Calculations on the initial uptake of MoO2Br2 with no inhibitor on bare Mo(110) versus AlN(0001), with NH2 on three in four of the top Al atoms and NH3 on the rest (precursor at 10 Pa) with transition-state theory on r2SCAN+rVV10 (no better than guessing on published processes) (remark: this method missed its lab check on sticking probabilities; first steps on ideal surfaces, not a film's selectivity; this approach missed its lab check on selectivity; uptake on Mo(110) may be too high) yield a log10 of the ratio of the uptake rate on Mo(110) to that on AlN at 250 °C of 3.7, a log10 of the ratio of the uptake rate on Mo(110) to that on AlN at 400 °C of 3.7 and a log10 of the ratio of the uptake rate on Mo(110) to that on AlN at 550 °C of 3.8.